First-principles data

Formula, Symmetry, Case, Theory, Remark, Result
cubic aluminium arsenide, -, "silicon interstitial migration, path: the lowest for long-range travel, charge +2", HSE, not checked against measurements, "migration barrier E_m 1.39 eV; migration volume (positive if pressure raises the barrier) 7.6 Å^3; slope of migration energy vs. tensile biaxial strain in the (001) plane -37 meV/%; lowest (signed) strain coefficient of the migration energy among orientations, under uniaxial tension along [110] -29 meV/%; (∂E_m/∂ε)_max over orientations, uniaxial stress along [110], tension positive -8 meV/%"
sinoite (disilicon dinitride oxide), -, "phosphorus–boron defect pair (P_Si–B_Si), charge +1, spin 1/2, about C1 symmetry, nucleus: Si with 1 O at 1.61 Å and 3 N at 1.70 to 1.82 Å, 1.82 Å from the atom with the most spin", HSE, not fully relaxed, net unpaired spin inside the atomic Voronoi polyhedron -0.004 electrons; local s-channel spin population (PAW-sphere projection) -0.003 electrons; p-orbital spin population in the atom's PAW sphere -0.008 electrons; d contribution to the site's PAW-sphere spin magnetisation 0.001 electrons
diamond cubic Si, Fd-3m, "Te on Si's site next to Zn on Si's site, in its lowest form at each charge", r²SCAN, -, "minimum principal component of the elastic dipole tensor for q = 0 (positive = expansive) 7.3 eV; middle principal value of the elastic dipole tensor P_ij at q = 0 (positive = expands the crystal) 8.8 eV; elastic dipole tensor, max. principal value (q = 0, > 0 for expansion) 8.8 eV"
"(001) facet of monoclinic-phase HfO2, fluorinated to 7.6 bridging F per nm²", -, "Br atom (bonded to Hf of the surface) of reacted HBr (split into Br (on Hf) and H (on O)), adsorbed at an areal density of 0.95/nm²", r2SCAN ΔSCF on r2SCAN+rVV10 geometries, "its lab check passed, but had no case like this; one of several forms of this termination; the surface is metastable, as it has a lower form; other products may be lower", "Br 3d5/2 core ionization energy (relative to the vacuum level of the surface with no adsorbate, calibrated using one experimental peak) 73.90 eV"
amorphous Ta2O5 with 4.7 OH groups/nm², -, "C atom (in C8H26HfN4; bonded to 3 H and N; C-N 1.45 Å; one of 7 alike) of reacted Hf(NMe2)4 (turned into C8H26HfN4 (with H2 from the slab, on O)), adsorbed at an areal density of 0.79/nm²", r2SCAN+rVV10, "one small patch, and a learned potential made the glass; the surface is metastable, as it has a lower form; other products may be lower", shortest C–H bond 1.09 Å; longest C–H bond length 1.10 Å; height h above the top non-H atom of the adsorbate-free slab 3.1 Å
alpha-aluminum(III) oxide, R-3c, "substitutional iridium impurity at the aluminum site (Ir_Al), charge -1, spin 1/2, about C1 symmetry, nucleus: O with 3 Al at 1.78 to 1.93 Å and 1 Ir at 2.27 Å, 2.27 Å from the atom with the most spin", r2SCAN on HSE06 geometries, -, ¹⁷O quadrupole coupling constant 2.09 MHz; net unpaired spin inside the atomic Voronoi polyhedron 0.131 electrons
amorphous SiO2 with 4.1 OH per nm², -, "reaction O-H* + O-As(NMe2)2* → (O)2As(NMe2)* + HNMe2 (later ligand exchange; following O-H* + As(NMe2)3 → O-As(NMe2)2* + HNMe2; the grafted As is bonded to one O of the surface), 1.45 nm² cell", r2SCAN+rVV10, this method missed its lab check on barriers; a lower path may exist; one patch of a glass that a learned potential made; the saddle covers only part of the step, "activation energy 0.92 eV; reverse activation barrier E_a,r with respect to the adsorbed products 0.64 eV"
SrTiO3 (amorphous), -, "reaction Sr-O + H2 → Sr-H + H-O of one molecule with one Sr-O bond, for cleavage of one typical Sr–O bond of length 2.59 Å, Sr center bound to 7 O, departing O bound to 1 Ti and 3 Sr, angles at O of 89°, 97° and 110° to the bond", PBE0-D3(BJ) on r2SCAN+rVV10 geometries, a learned potential made the glass; reducing the cations instead may be far more favourable; the attacked bond doesn't fully break, calculated band gap E_g at Γ for the transition structure 4.69 eV; calculated Γ-point band gap of the product supercell 4.78 eV
hexagonal gallium mononitride, P6_3mc, "cleavage through a sheet of Al on Ga sites in the (10-10) plane, wurtzite, 1.51 Al atoms/nm² (1 per 4 primitive surface cells), charge-neutral supercell, cleaved across an interlayer spacing of 1.84 Å, both faces terminated by Ga and N", r²SCAN, not checked against measurements, W_sep(with Al) − W_sep(pure) per Al atom for rigid cleavage 0.47 eV; peak tensile stress in unrelaxed cleavage 37.8 GPa; relative change in peak traction with respect to the pure crystal 1.3 %
gaseous GeMe3(CH2Ph), -, name: (benzyl)trimethylgermane, binary-encounter-Bethe (BEB) theory on G0W0 levels//ωB97X-D3(BJ), not checked against measurements, electron energy at the ionization cross section maximum 69 eV
4H-carborundum, -, "substitutional aluminum impurity at the carbon site (Al_C), C(k) site, total magnetization 0 μ_B (q = +5) and 1 μ_B (q = +4)", DD-r2SCAN, it has rearranged away from the named sites; an unsure charge correction, transition level ε(5+/4+) measured from the VBM 0.12 eV; transition level ε(5+/4+) measured down from the CBM 3.38 eV
amorphous oxide of In and Ga in the atomic ratio 1:2, -, "O atom (bonded to 1 In and 2 Ga at 1.83 to 2.16 Å), defect-free quenched configuration #4", r²SCAN, such values missed their lab check; a learned potential made the glass, ¹⁷O quadrupole coupling constant (C_Q) 5.03 MHz; quadrupolar asymmetry parameter η_Q 0.11
hexagonal boron nitride, -, "vacancy–nitrogen defect pair (Va_B–N_B), at the measured lattice, charge -2, spin 1/2, about C1 symmetry, nucleus: N with 1 N at 1.42 Å and 2 B at 1.46 to 1.52 Å, 1.42 Å from the atom with the most spin", DD-PBE0 on HSE06 geometries, -, ¹⁴N Fermi contact hyperfine constant -3.68 MHz; ¹⁴N anisotropic hyperfine constant b (A∥ = a + 2b) 1.82 MHz; C_Q(¹⁴N) 5.30 MHz; net unpaired spin inside the atomic Voronoi polyhedron 0.024 electrons
hexagonal Ti2AlC, P6_3/mmc, "vacancy-mediated rhodium diffusion, substitutional on the Al site, paired with V_Al", optB86b-vdW on r2SCAN geometries, not checked against measurements; activation energies built on it missed their lab check, migration barrier within the (001) plane 0.84 eV; energy of the highest solute–vacancy exchange transition state above the lowest-energy solute–vacancy pair 0.26 eV
surface reaction CH3CH2I_ads → C2H5_ads + I_ads on Ru(0001) with 5.9 × 10¹⁴ cm⁻² of preadsorbed CH3, -, 1.02 nm² surface supercell, r2SCAN+rVV10//rev-vdW-DF2, not checked against measurements, ΔE_rxn (species adsorbed separately) -1.75 eV
cubic elemental tantalum, Im-3m, beryllium interstitial migration, PBEsol on r2SCAN geometries, not checked against measurements; activation energies built on it missed their lab check, migration barrier in all three dimensions 0.28 eV